DFT results

## Mg5Cd2Ga (I4/mcm)
r²SCAN results
magnetic moment per atom: 0.00 μ_B/atom

## ScSbTe3 (Fddd), temperature: 600, bands: hse06, carriers: holes, doping: 19
phonons at Γ and the response to a field (r²SCAN) results
static permittivity entered in the AMSET transport calculation: 37.5
effective energy of the polar optical phonons: 20 meV